Compound  Space group  Theory  Volume per atom [Å3/atom]
thallium silver copper fluoride TlAgCu<sub>2</sub>F<sub>8</sub>  I422  r²SCAN  13
Ba3Gd2IrO9  P-3m1  r²SCAN  16